## (10-10) face of AlN whose topmost Al atoms each carry one NH<sub>2</sub> and whose topmost N atoms each carry one H, band of the wag of CH2 bonded to C and N (2 modes per cell) at the reacting site after the step N-H* + Hf(NEtMe)4 → N-Hf(NEtMe)3* + HNEtMe, 0.9 nm² cell
r2SCAN+rVV10 results
remark: not checked against measurements; noisy force constants; the product may have lower forms
IR intensity per cell with the field normal to the surface: 0.3 km/mol